With transition-state theory on optB88-vdW//r2SCAN+rVV10, we obtain for the reaction O-H* + Ru(tmm)(CO)3 → O-Ru(CO)3(tmm·H)* (Ru(tmm)(CO)3 = tricarbonyl(trimethylenemethane)ruthenium) at a full inhibitor layer of butyltrihydroxysilane (bound by Si(nBu)(OH)3 → SiC4H11O3* + H*; 2.8 per nm²) on methylated amorphous SiO2 with 2.8 × 10¹⁴ Si-CH3/cm² and 1.4 × 10¹⁴ OH/cm² (SiOCH model) (1.45 nm² supercell, gas pressure 10 Pa) (remark: not checked against measurements; from a constrained structure, not a true saddle; one patch of a glass that a learned potential made; the slab may have a lower form; the true top may be higher; with estimated vibrations) a decadic logarithm of the rate coefficient in s⁻¹ for reaction out of the adsorbed state at 250 °C of -7.9.
Calculations on the reaction [C2H5O]* + HfI4 → I* + [C2H5O]HfI3 at a full inhibitor layer of ethanol (bound by EtOH → C2H5O* + ½ H2; 5.7 per nm²) on clean (0001) facet of Ru (1.57 nm² supercell, gas pressure 10 Pa) with transition-state theory on rev-vdW-DF2//r2SCAN+rVV10 (remark: not checked against measurements; a lower path may exist; from a constrained structure, not a true saddle; the top may be a constrained point on the way into the layer; with estimated vibrations) yield a decadic logarithm of the rate coefficient in s⁻¹ for reaction out of the adsorbed state at 250 °C of 1.5.